Relaxed structures from a DFT study of an As vacancy near the interface of HfO2 on Ga-terminated GaAs(001)

They can include metastable forms and reference structures, such as a clean host or a free molecule. Learned potentials proposed many of the starting structures, and made any amorphous part.

A periodic cell (As39Ga48H2Hf38O87, charge +2, net moment 1 μB), relaxed in HSE06:
214
Lattice="11.3358 0 0 0 11.3358 0 0.2078 -0.655 27.7449" pbc="T T T"
Ga 8.307 0.353 0.227
Ga 5.524 8.307 0.212
Ga 3.377 10.861 0.188
Ga 11.052 3.053 0.346
Ga 5.917 2.683 0.425
Ga 2.522 5.541 0.43
Ga 0.406 8.159 0.563
Ga 8.687 5.582 0.769
As 7.195 9.771 1.533
As 4.352 1.281 1.66
As 9.944 1.373 1.745
As 4.215 6.878 1.744
As 1.677 9.825 1.762
As 1.347 4.062 1.874
As 7.159 4.146 1.95
As 10.137 7.038 2.017
Ga 2.911 2.666 3.109
Ga 0.116 11.24 3.057
Ga 5.808 11.17 3.056
Ga 5.708 5.617 3.209
Ga 2.929 8.34 3.228
Ga 8.595 8.528 3.155
Ga 8.59 2.702 3.276
Ga 0.126 5.539 3.359
As 1.529 1.275 4.578
As 7.16 1.253 4.601
As 4.322 4.089 4.591
As 7.174 7.04 4.572
As 4.366 9.809 4.565
As 10.051 9.882 4.581
As 9.977 4.169 4.71
As 1.517 6.972 4.733
Ga 11.248 2.512 5.882
Ga 3.163 5.722 5.933
Ga 8.607 -0.1 6.02
Ga 5.791 2.716 6.007
Ga 8.515 5.598 6.049
Ga 5.782 8.441 6.001
Ga 0.083 8.457 6.046
Ga 2.926 11.177 6.006
As 4.346 1.303 7.375
As 9.974 7.019 7.404
As 7.181 9.837 7.433
As 9.999 1.293 7.526
As 7.154 4.149 7.474
As 4.41 7.029 7.518
As 1.507 9.825 7.483
Ga 0.093 -0.122 8.932
Ga 5.765 -0.084 8.859
Ga 3.075 2.644 8.925
Ga 8.581 2.744 8.908
Ga 5.794 5.583 8.929
Ga 11.295 5.676 8.921
Ga 2.928 8.423 8.907
Ga 8.559 8.421 8.865
As 1.532 6.908 10.249
As 7.169 1.302 10.298
As 1.549 1.352 10.257
As 4.337 4.177 10.299
As 10.022 4.163 10.303
As 7.188 7.035 10.324
As 9.929 9.821 10.29
As 4.373 9.85 10.29
Ga 11.336 8.318 11.587
Ga 2.98 -0.056 11.721
Ga 5.776 2.734 11.71
Ga 0.216 2.809 11.677
Ga 8.606 5.63 11.735
Ga 8.478 -0.165 11.806
Ga 2.888 5.512 11.78
Ga 5.773 8.466 11.764
As 10.095 1.346 12.899
As 1.509 9.695 12.852
As 4.343 6.997 13.05
As 7.177 4.22 13.12
As 4.378 1.388 13.173
As 9.968 7.026 13.178
As 1.511 4.129 13.28
As 7.056 9.803 13.355
Ga 11.166 10.874 14.076
Ga 8.606 2.631 14.265
Ga 2.801 8.295 14.406
Ga 5.586 5.5 14.5
Ga 0.27 5.863 14.537
Ga 6.008 0.334 14.696
Ga 3.267 3.005 14.662
Ga 8.693 8.508 14.728
O 7.599 1.257 14.9
O 9.808 9.959 14.943
O 1.654 6.988 15.082
O 4.292 4.409 15.3
H 3.392 9.314 15.404
O 0.562 -0.127 15.728
O 9.036 2.977 16.046
O 3.115 2.027 16.158
O 5.946 6.097 16.197
O 11.083 5.442 16.267
O 8.217 7.802 16.381
O 5.822 0.855 16.474
O 10.91 8.125 16.494
O 5.493 9.124 16.848
Hf 1.652 0.925 17.025
Hf 7.828 1.456 17.026
Hf 10.476 10.19 16.962
O 0.775 2.778 17.13
O 3.321 -0.209 17.163
O 8.755 -0.193 17.198
Hf 1.433 7.032 17.16
O 3.493 7.279 17.176
Hf 10.404 3.823 17.293
Hf 4.233 5.26 17.27
Hf 6.388 7.582 17.526
O 2.208 5.151 17.633
O 1.707 8.996 17.798
Hf 9.733 7.33 17.894
Hf 3.803 9.349 17.907
Hf 4.547 1.377 17.963
O 11.367 0.293 18.183
O 4.07 3.471 18.258
O 9.27 5.313 18.309
O 6.544 1.949 18.64
O 9.158 2.335 18.564
O 5.345 6.054 18.723
O 10.304 9.161 18.74
Hf 1.986 3.552 18.848
O 0.213 6.948 18.862
O 7.921 7.802 18.91
O 2.483 1.529 18.95
O 4.901 -0.194 19.173
O 11.26 3.845 19.194
O 5.041 8.44 19.37
Hf 0.883 8.961 19.673
Hf 10.589 1.137 19.853
O 2.539 7.319 20.065
O 2.718 10.061 20.055
Hf 9.619 4.701 20.195
Hf 7.651 2.119 20.305
O 8.827 0.456 20.438
Hf 4.516 6.743 20.545
O 2.279 4.582 20.581
O 0.222 10.741 20.671
O 7.712 4.11 20.839
Hf 4.873 9.972 20.812
Hf 7.922 8.046 20.854
O 0.796 1.869 21.056
O 9.73 2.747 21.084
O 9.259 6.53 21.107
Hf 2.288 0.414 21.158
O 5.03 4.748 21.31
O 6.773 9.688 21.308
O 6.446 6.793 21.355
O 11.148 5.086 21.543
Hf 1.449 6.385 21.494
O 0.45 8.172 21.523
O 9.246 9.39 21.633
O 3.487 2.166 21.725
O 6.733 1.159 21.813
O 4.385 8.331 21.966
O 4.141 -0.087 22.149
Hf 3.393 4.055 22.23
Hf 8.074 -0.381 22.271
Hf 11.267 3.129 22.445
Hf 6.681 4.964 22.42
O 3.224 6.207 22.438
Hf 11.064 9.843 22.629
O 1.612 10.734 22.769
Hf 10.033 6.313 23.089
O 9.898 0.176 23.168
O 1.638 3.883 23.233
O 7.979 6.258 23.343
Hf 4.712 1.451 23.39
O 9.909 4.245 23.546
O 0.681 6.427 23.532
O 6.362 3.057 23.583
O 10.1 8.314 23.739
Hf 4.154 7.633 23.858
O 0.33 1.976 24.028
O 5.576 5.637 24.057
O 7.655 10.269 24.089
O 3.907 3.399 24.199
O 4.349 9.769 24.44
O 2.984 1.098 24.509
O 6.03 7.996 24.584
O 2.304 8.289 24.552
Hf 2.414 10.376 24.704
O 11.491 10.214 24.785
O 5.9 0.718 24.852
Hf 10.549 0.7 25.128
Hf 1.921 2.906 25.075
O 3.347 6.115 25.236
O 9.138 2.157 25.314
Hf 7.132 2.361 25.32
O 9.618 6.282 25.299
Hf 7.394 6.529 25.284
Hf 6.171 9.859 25.285
Hf 1.401 6.56 25.41
O 7.765 4.399 25.538
Hf 9.857 4.247 25.56
O 0.614 4.565 25.595
Hf 9.893 8.781 25.634
Hf 4.753 4.687 25.672
O 7.982 8.347 26.139
O 0.513 1.786 26.458
O 9.576 10.665 26.481
O 11.418 7.903 26.562
O 2.463 10.617 26.631
O 5.74 3.063 26.654
O 3.104 3.865 26.662
O 5.855 6.229 26.705
O 7.309 0.916 27.239
O 5.09 9.266 27.196
H 8.208 5.944 27.543
O 1.784 6.31 27.53
O 10.025 3.736 27.588

A periodic cell (As39Ga48H2Hf38O87, charge +1), relaxed in HSE06:
214
Lattice="11.3358 0 0 0 11.3358 0 0.2078 -0.655 27.7449" pbc="T T T"
Ga 8.304 0.334 0.235
Ga 5.51 8.281 0.245
Ga 3.365 10.808 0.234
Ga 5.911 2.656 0.44
Ga 11.066 3.037 0.364
Ga 2.518 5.518 0.457
Ga 0.408 8.127 0.585
Ga 8.694 5.548 0.802
As 7.199 9.74 1.537
As 4.345 1.251 1.672
As 9.959 1.34 1.741
As 4.21 6.843 1.774
As 1.7 9.731 1.836
As 1.349 4.042 1.905
As 7.142 4.123 1.969
As 10.152 7.001 2.046
Ga 2.947 2.668 3.149
Ga 5.8 11.128 3.065
Ga 0.124 11.188 3.059
Ga 8.597 8.494 3.17
Ga 8.59 2.671 3.267
Ga 5.673 5.57 3.268
Ga 0.171 5.548 3.425
Ga 2.913 8.209 3.357
As 1.538 1.237 4.56
As 7.178 1.207 4.584
As 7.166 7.016 4.581
As 4.359 9.774 4.58
As 10.072 9.831 4.591
As 4.282 4.097 4.661
As 9.965 4.158 4.699
As 1.609 6.774 4.935
Ga 11.182 2.425 5.796
Ga 5.778 2.666 5.959
Ga 0.141 8.392 6.031
Ga 5.732 8.371 6.023
Ga 2.955 11.182 6.029
Ga 8.6 11.18 6.018
Ga 8.493 5.567 6.067
Ga 2.895 5.162 6.475
As 4.314 1.362 7.393
As 9.94 7.047 7.393
As 7.127 9.831 7.422
As 9.974 1.277 7.51
As 7.101 4.149 7.469
As 4.341 6.943 7.478
As 1.504 9.829 7.478
Ga 2.918 3.127 8.464
Ga 5.736 -0.035 8.835
Ga 0.143 -0.05 8.931
Ga 8.56 2.77 8.867
Ga 5.777 5.645 8.949
Ga 2.96 8.42 8.861
Ga 8.548 8.479 8.862
Ga 11.187 5.823 9.033
As 1.639 1.558 10.057
As 4.314 4.18 10.238
As 7.169 1.324 10.279
As 9.997 4.176 10.303
As 1.544 6.957 10.261
As 7.199 7.082 10.328
As 4.366 9.879 10.264
As 9.952 9.875 10.268
Ga 2.968 0.071 11.585
Ga 0.254 2.817 11.612
Ga 11.345 8.38 11.588
Ga 5.753 2.77 11.652
Ga 2.917 5.517 11.745
Ga 8.597 5.666 11.735
Ga 8.489 -0.129 11.783
Ga 5.767 8.51 11.751
As 1.527 9.803 12.796
As 10.109 1.391 12.873
As 4.337 7.033 13.033
As 4.375 1.426 13.137
As 7.159 4.245 13.096
As 9.975 7.061 13.168
As 1.515 4.153 13.253
As 7.062 9.841 13.341
Ga 11.169 10.917 14.057
Ga 8.609 2.673 14.241
Ga 2.788 8.354 14.357
Ga 5.577 5.532 14.481
Ga 0.281 5.887 14.51
Ga 3.267 3.03 14.637
Ga 6.009 0.377 14.664
Ga 8.694 8.539 14.712
O 7.603 1.298 14.886
O 9.821 9.984 14.932
O 1.648 7.042 15.055
O 4.288 4.436 15.291
H 3.365 9.338 15.402
O 0.565 -0.103 15.72
O 9.045 3.007 16.033
O 3.119 2.046 16.137
O 5.951 6.116 16.187
O 11.099 5.467 16.253
O 8.225 7.831 16.375
O 5.826 0.88 16.455
O 10.916 8.15 16.487
O 5.502 9.138 16.845
Hf 10.484 10.211 16.947
Hf 1.662 0.949 17.011
Hf 7.834 1.482 17.006
O 0.78 2.799 17.121
Hf 1.438 7.053 17.132
O 3.326 -0.192 17.157
O 8.765 -0.164 17.183
O 3.498 7.295 17.168
Hf 10.413 3.849 17.279
Hf 4.237 5.278 17.257
Hf 6.398 7.593 17.515
O 2.212 5.172 17.623
O 1.715 9.009 17.797
Hf 9.741 7.351 17.884
Hf 3.81 9.363 17.896
Hf 4.554 1.391 17.952
O 11.38 0.307 18.178
O 4.078 3.488 18.245
O 9.28 5.331 18.304
O 6.55 1.959 18.629
O 9.165 2.353 18.558
O 5.35 6.067 18.717
O 10.309 9.179 18.733
Hf 1.994 3.57 18.838
O 0.222 6.967 18.845
O 2.49 1.553 18.935
O 7.926 7.806 18.909
O 4.902 -0.185 19.166
O 11.268 3.862 19.186
O 5.033 8.447 19.368
Hf 0.885 8.962 19.669
Hf 10.598 1.141 19.846
O 2.54 7.318 20.075
O 2.719 10.067 20.062
Hf 9.623 4.704 20.19
Hf 7.662 2.12 20.293
O 8.839 0.456 20.427
Hf 4.517 6.746 20.543
O 2.282 4.581 20.585
O 0.226 10.742 20.676
O 7.715 4.109 20.84
Hf 4.872 9.978 20.807
Hf 7.922 8.041 20.854
O 0.797 1.866 21.06
O 9.737 2.75 21.078
O 9.26 6.527 21.112
Hf 2.281 0.406 21.179
O 5.028 4.745 21.313
O 6.777 9.69 21.285
O 6.448 6.788 21.358
O 11.147 5.084 21.546
Hf 1.45 6.384 21.504
O 0.452 8.171 21.522
O 9.248 9.384 21.632
O 3.477 2.159 21.743
O 6.747 1.16 21.798
O 4.39 8.332 21.968
O 4.145 -0.089 22.156
Hf 3.393 4.05 22.238
Hf 8.072 -0.382 22.262
Hf 11.265 3.127 22.45
Hf 6.678 4.954 22.427
O 3.225 6.205 22.445
Hf 11.063 9.836 22.634
O 1.613 10.724 22.783
Hf 10.029 6.302 23.098
O 9.891 0.161 23.178
O 1.635 3.881 23.236
O 7.975 6.246 23.349
Hf 4.697 1.443 23.416
O 0.677 6.422 23.54
O 6.353 3.037 23.591
O 9.91 4.237 23.556
O 10.098 8.309 23.743
Hf 4.146 7.63 23.861
O 0.327 1.967 24.028
O 5.575 5.617 24.065
O 7.616 10.263 24.065
O 3.899 3.388 24.208
O 2.975 1.084 24.534
O 4.34 9.76 24.454
O 6.019 7.981 24.591
O 2.296 8.279 24.558
Hf 2.404 10.362 24.738
O 11.491 10.205 24.795
O 5.888 0.707 24.869
Hf 10.546 0.694 25.139
Hf 1.913 2.903 25.087
O 3.347 6.109 25.238
O 9.135 2.147 25.317
Hf 7.125 2.346 25.334
O 9.615 6.275 25.303
Hf 7.387 6.518 25.292
Hf 6.165 9.843 25.298
Hf 1.4 6.546 25.424
O 7.76 4.387 25.541
Hf 9.847 4.238 25.577
O 0.607 4.554 25.597
Hf 9.9 8.766 25.643
Hf 4.749 4.677 25.691
O 7.981 8.343 26.124
O 0.516 1.775 26.46
O 9.565 10.652 26.472
O 11.421 7.888 26.578
O 5.735 3.05 26.663
O 3.096 3.856 26.666
O 5.854 6.212 26.716
O 2.455 10.564 26.665
O 7.308 0.901 27.238
O 5.08 9.233 27.207
O 1.78 6.281 27.531
O 10.026 3.709 27.594
H 8.24 5.911 27.551

A periodic cell (As39Ga48H2Hf38O87, charge +1), relaxed in HSE06:
214
Lattice="11.3358 0 0 0 11.3358 0 0.2078 -0.655 27.7449" pbc="T T T"
Ga 8.309 0.389 0.249
Ga 5.521 8.329 0.227
Ga 3.377 10.888 0.219
Ga 11.052 3.075 0.369
Ga 5.924 2.726 0.463
Ga 2.503 5.567 0.451
Ga 0.413 8.212 0.589
Ga 8.695 5.613 0.778
As 7.192 9.804 1.54
As 4.344 1.318 1.683
As 4.205 6.905 1.748
As 9.95 1.401 1.773
As 1.663 9.905 1.806
As 1.345 4.082 1.897
As 7.185 4.177 1.98
As 10.142 7.07 2.026
Ga 5.803 11.202 3.075
Ga 0.146 0.033 3.192
Ga 2.875 2.655 3.177
Ga 5.713 5.65 3.209
Ga 2.921 8.385 3.228
Ga 8.606 8.572 3.164
Ga 8.625 2.735 3.331
Ga 0.085 5.536 3.39
As 7.164 1.275 4.613
As 4.338 4.104 4.589
As 7.155 7.095 4.56
As 4.342 9.858 4.576
As 10.061 9.914 4.601
As 1.503 7.006 4.71
As 1.442 1.49 4.778
As 9.998 4.158 4.78
Ga 3.221 5.813 5.848
Ga 2.865 -0.097 5.989
Ga 8.657 -0.031 6.039
Ga 5.813 2.748 6.031
Ga 8.524 5.65 6.002
Ga 5.786 8.499 6.004
Ga 0.057 8.45 6.073
Ga 0.161 3.105 6.455
As 4.379 1.272 7.366
As 10.015 6.949 7.42
As 7.238 9.842 7.425
As 10.057 1.369 7.499
As 7.208 4.152 7.472
As 4.432 7.046 7.508
As 1.511 9.82 7.483
Ga 0.141 5.191 8.458
Ga 8.594 8.366 8.841
Ga 5.782 -0.141 8.86
Ga 11.396 -0.124 8.894
Ga 8.599 2.689 8.938
Ga 5.813 5.558 8.893
Ga 2.88 8.354 8.913
Ga 3.194 2.481 9.05
As 1.437 6.716 10.062
As 10.059 4.166 10.236
As 1.534 1.297 10.282
As 7.158 1.261 10.31
As 4.359 4.161 10.301
As 7.191 7.013 10.308
As 4.355 9.798 10.274
As 9.937 9.786 10.271
Ga 11.346 8.197 11.469
Ga 2.974 -0.12 11.727
Ga 5.786 2.703 11.722
Ga 0.188 2.803 11.651
Ga 2.839 5.505 11.705
Ga 8.639 5.596 11.679
Ga 5.77 8.432 11.748
Ga 8.488 -0.207 11.793
As 1.487 9.596 12.793
As 10.11 1.303 12.891
As 4.326 6.949 13.01
As 7.203 4.201 13.101
As 4.369 1.351 13.173
As 9.979 6.992 13.15
As 1.512 4.106 13.259
As 7.055 9.771 13.347
Ga 11.182 10.812 14.048
Ga 8.62 2.6 14.249
Ga 2.797 8.256 14.369
Ga 5.584 5.47 14.473
Ga 0.274 5.833 14.523
Ga 3.263 2.986 14.647
Ga 6.01 0.309 14.687
Ga 8.701 8.476 14.7
O 7.594 1.245 14.898
O 9.811 9.931 14.937
O 1.659 6.956 15.082
O 4.301 4.38 15.296
H 3.383 9.278 15.373
O 0.576 -0.156 15.707
O 9.043 2.955 16.037
O 3.114 2.019 16.157
O 5.938 6.089 16.173
O 11.076 5.43 16.263
O 8.227 7.778 16.367
O 5.822 0.835 16.471
O 10.922 8.114 16.491
O 5.499 9.109 16.842
Hf 10.479 10.178 16.946
Hf 1.651 0.911 17.01
Hf 7.827 1.442 17.015
O 0.772 2.765 17.129
O 3.319 -0.222 17.159
O 8.758 -0.204 17.189
Hf 1.436 7.022 17.151
O 3.495 7.268 17.175
Hf 10.402 3.811 17.287
Hf 4.234 5.248 17.258
Hf 6.399 7.562 17.504
O 2.209 5.141 17.628
O 1.713 8.985 17.8
Hf 9.739 7.317 17.883
Hf 3.809 9.336 17.9
Hf 4.546 1.368 17.953
O 11.366 0.283 18.17
O 4.072 3.463 18.255
O 9.268 5.303 18.308
O 6.544 1.942 18.633
O 9.159 2.326 18.558
O 5.35 6.047 18.712
O 10.306 9.151 18.73
Hf 1.987 3.544 18.846
O 2.481 1.521 18.945
O 0.214 6.938 18.86
O 7.923 7.79 18.899
O 4.9 -0.203 19.166
O 11.26 3.837 19.191
O 5.037 8.434 19.371
Hf 0.882 8.956 19.67
Hf 10.594 1.136 19.843
O 2.539 7.313 20.068
O 2.716 10.057 20.063
Hf 9.62 4.701 20.196
Hf 7.657 2.117 20.297
O 8.836 0.453 20.433
Hf 4.518 6.739 20.541
O 2.281 4.577 20.582
O 0.222 10.739 20.667
O 7.713 4.108 20.843
Hf 7.921 8.044 20.844
Hf 4.869 9.97 20.81
O 0.795 1.867 21.057
O 9.732 2.747 21.079
O 9.257 6.53 21.109
Hf 2.287 0.413 21.163
O 5.03 4.747 21.316
O 6.774 9.689 21.293
O 6.449 6.788 21.35
O 11.148 5.086 21.542
Hf 1.447 6.383 21.498
O 0.45 8.172 21.523
O 9.246 9.385 21.633
O 3.481 2.166 21.738
O 6.745 1.161 21.805
O 4.386 8.327 21.965
O 4.147 -0.082 22.148
Hf 3.392 4.056 22.239
Hf 8.073 -0.381 22.267
Hf 11.264 3.13 22.446
Hf 6.679 4.96 22.431
O 3.222 6.207 22.441
Hf 11.062 9.847 22.631
O 1.61 10.737 22.771
Hf 10.03 6.318 23.096
O 9.894 0.174 23.172
O 1.632 3.89 23.233
O 7.974 6.26 23.347
Hf 4.701 1.454 23.41
O 9.91 4.25 23.547
O 0.677 6.432 23.536
O 6.349 3.047 23.593
O 10.102 8.324 23.748
Hf 4.142 7.639 23.86
O 0.326 1.984 24.032
O 5.57 5.633 24.063
O 7.632 10.277 24.08
O 3.896 3.407 24.212
O 4.338 9.772 24.438
O 2.975 1.105 24.517
O 6.018 7.996 24.584
O 2.29 8.299 24.553
Hf 2.405 10.383 24.72
O 11.489 10.229 24.794
O 5.887 0.72 24.875
Hf 10.544 0.715 25.14
Hf 1.911 2.925 25.087
O 3.336 6.132 25.239
O 9.129 2.165 25.311
Hf 7.119 2.364 25.346
O 9.618 6.286 25.298
Hf 7.388 6.533 25.291
Hf 6.158 9.858 25.291
Hf 1.388 6.577 25.424
O 7.76 4.404 25.538
Hf 9.849 4.252 25.567
O 0.611 4.579 25.597
Hf 9.887 8.801 25.643
Hf 4.741 4.704 25.692
O 7.976 8.357 26.129
O 0.5 1.806 26.465
O 9.561 10.685 26.484
O 11.409 7.927 26.575
O 2.474 10.623 26.64
O 5.731 3.087 26.671
O 3.087 3.89 26.671
O 5.848 6.245 26.708
O 5.087 9.286 27.198
O 7.319 0.969 27.258
H 8.211 5.953 27.528
O 1.778 6.348 27.541
O 10.024 3.756 27.589

A periodic cell (As39Ga48H2Hf38O87, net moment 1 μB), relaxed in HSE06:
214
Lattice="11.3358 0 0 0 11.3358 0 0.2078 -0.655 27.7449" pbc="T T T"
Ga 5.503 8.328 0.246
Ga 3.364 10.88 0.241
Ga 8.299 0.391 0.254
Ga 11.056 3.08 0.385
Ga 5.916 2.725 0.474
Ga 2.494 5.566 0.47
Ga 0.407 8.21 0.598
Ga 8.684 5.604 0.791
As 7.182 9.804 1.541
As 4.332 1.319 1.688
As 9.946 1.399 1.769
As 4.194 6.9 1.761
As 1.664 9.883 1.829
As 1.34 4.084 1.92
As 7.157 4.183 1.993
As 10.134 7.066 2.025
Ga 5.79 11.202 3.082
Ga 0.143 0.027 3.193
Ga 2.904 2.68 3.219
Ga 8.595 8.563 3.168
Ga 8.613 2.736 3.323
Ga 5.664 5.629 3.261
Ga 2.905 8.348 3.276
Ga 0.104 5.577 3.421
As 7.158 1.275 4.609
As 7.141 7.09 4.561
As 4.337 9.852 4.58
As 10.053 9.91 4.595
As 4.268 4.161 4.66
As 1.438 1.485 4.774
As 9.986 4.168 4.757
As 1.56 6.954 4.779
Ga 2.859 -0.103 5.996
Ga 8.632 -0.055 6.037
Ga 5.783 2.767 5.99
Ga 8.517 5.646 6.004
Ga 0.071 8.425 6.028
Ga 5.748 8.462 6.016
Ga 2.867 5.478 6.272
Ga 0.111 3.074 6.433
As 4.387 1.274 7.355
As 10.032 6.942 7.404
As 7.222 9.817 7.415
As 10.026 1.342 7.493
As 7.188 4.152 7.465
As 4.389 7.01 7.462
As 1.507 9.801 7.477
Ga 0.216 5.165 8.362
Ga 8.609 8.362 8.828
Ga 0.07 -0.124 8.876
Ga 5.789 -0.138 8.85
Ga 8.601 2.708 8.924
Ga 5.8 5.602 8.867
Ga 2.914 8.339 8.893
Ga 3.2 2.535 9.001
As 1.442 6.718 10.045
As 1.546 1.323 10.247
As 10.089 4.188 10.197
As 7.166 1.27 10.301
As 4.378 4.176 10.294
As 7.204 7.016 10.303
As 4.36 9.807 10.268
As 9.948 9.787 10.264
Ga 11.359 8.195 11.455
Ga 0.189 2.811 11.624
Ga 2.978 -0.1 11.699
Ga 5.793 2.712 11.708
Ga 2.843 5.511 11.686
Ga 8.659 5.594 11.655
Ga 5.778 8.438 11.734
Ga 8.496 -0.202 11.776
As 1.494 9.611 12.78
As 10.117 1.31 12.881
As 4.332 6.955 13.003
As 7.214 4.21 13.093
As 9.986 6.993 13.144
As 4.374 1.361 13.165
As 1.518 4.106 13.248
As 7.061 9.777 13.34
Ga 11.187 10.818 14.039
Ga 8.629 2.608 14.239
Ga 2.799 8.264 14.354
Ga 5.589 5.475 14.464
Ga 0.283 5.832 14.512
Ga 3.268 2.99 14.638
Ga 6.016 0.317 14.673
Ga 8.706 8.478 14.687
O 7.598 1.257 14.898
O 9.819 9.934 14.935
O 1.663 6.962 15.079
O 4.307 4.384 15.297
H 3.376 9.269 15.382
O 0.578 -0.15 15.704
O 9.051 2.96 16.035
O 3.118 2.026 16.157
O 5.944 6.09 16.171
O 11.085 5.436 16.262
O 8.234 7.783 16.365
O 5.826 0.837 16.465
O 10.928 8.118 16.491
O 5.507 9.107 16.84
Hf 10.483 10.181 16.938
Hf 1.655 0.917 17.006
Hf 7.83 1.448 17.007
O 0.775 2.77 17.129
Hf 1.439 7.024 17.143
O 3.32 -0.22 17.157
O 8.764 -0.197 17.186
O 3.499 7.267 17.176
Hf 10.406 3.819 17.283
Hf 4.239 5.25 17.253
Hf 6.407 7.561 17.498
O 2.213 5.143 17.627
O 1.719 8.985 17.8
Hf 4.549 1.37 17.945
Hf 9.743 7.323 17.881
Hf 3.814 9.335 17.89
O 11.371 0.286 18.168
O 4.076 3.466 18.255
O 9.269 5.308 18.307
O 6.547 1.946 18.628
O 9.162 2.331 18.557
O 5.354 6.048 18.711
O 10.309 9.156 18.727
Hf 1.991 3.548 18.847
O 2.483 1.526 18.942
O 0.217 6.941 18.857
O 7.925 7.79 18.901
O 4.901 -0.202 19.161
O 11.262 3.843 19.19
O 5.03 8.435 19.37
Hf 0.884 8.956 19.669
Hf 10.596 1.137 19.84
O 2.537 7.314 20.072
O 2.714 10.061 20.067
Hf 9.619 4.701 20.195
Hf 7.66 2.117 20.293
O 8.839 0.452 20.428
Hf 4.516 6.739 20.541
O 2.282 4.578 20.584
O 0.22 10.74 20.667
O 7.711 4.107 20.845
Hf 7.917 8.041 20.846
Hf 4.864 9.972 20.807
O 0.793 1.868 21.056
O 9.732 2.747 21.077
O 9.256 6.528 21.112
Hf 2.283 0.413 21.169
O 5.027 4.745 21.319
O 6.772 9.689 21.283
O 6.446 6.786 21.352
O 11.145 5.085 21.543
Hf 1.443 6.383 21.502
O 0.45 8.174 21.522
O 9.243 9.382 21.633
O 3.473 2.168 21.744
O 6.749 1.16 21.796
O 4.385 8.328 21.963
O 4.147 -0.079 22.147
Hf 3.389 4.058 22.248
Hf 8.068 -0.382 22.266
Hf 11.26 3.13 22.45
Hf 6.674 4.952 22.44
O 3.218 6.209 22.442
Hf 11.059 9.848 22.634
O 1.607 10.736 22.773
Hf 10.025 6.314 23.103
O 9.887 0.169 23.175
O 1.626 3.891 23.234
O 7.966 6.258 23.349
Hf 4.69 1.454 23.421
O 9.905 4.247 23.549
O 0.672 6.433 23.537
O 6.34 3.037 23.592
O 10.1 8.324 23.75
Hf 4.132 7.64 23.862
O 0.322 1.98 24.031
O 5.563 5.624 24.066
O 7.61 10.276 24.071
O 3.888 3.406 24.218
O 4.33 9.771 24.437
O 2.966 1.103 24.523
O 6.007 7.991 24.587
O 2.28 8.3 24.553
Hf 2.396 10.382 24.732
O 11.486 10.232 24.795
O 5.875 0.717 24.881
Hf 1.902 2.929 25.096
Hf 10.54 0.718 25.15
O 3.329 6.136 25.237
O 9.122 2.163 25.307
O 9.614 6.283 25.295
Hf 7.381 6.531 25.299
Hf 6.146 9.852 25.297
Hf 7.11 2.359 25.356
Hf 1.38 6.576 25.433
O 7.752 4.398 25.53
Hf 9.838 4.249 25.577
O 0.601 4.579 25.593
Hf 9.885 8.802 25.646
Hf 4.731 4.707 25.706
O 7.972 8.357 26.119
O 0.495 1.811 26.466
O 9.55 10.686 26.477
O 11.405 7.929 26.575
O 2.471 10.616 26.646
O 5.72 3.088 26.671
O 3.074 3.895 26.671
O 5.84 6.244 26.709
O 5.073 9.28 27.195
O 7.314 0.976 27.251
H 8.219 5.934 27.51
O 1.765 6.34 27.538
O 10.016 3.75 27.589
